First-principles data

At the revTPSS level, TaZrC (P3m1) shows a DOS within ~0.2 eV of E_F of 0.973 states/eV per atom and an average electron speed at the Fermi level of 2.890 10⁵ m/s.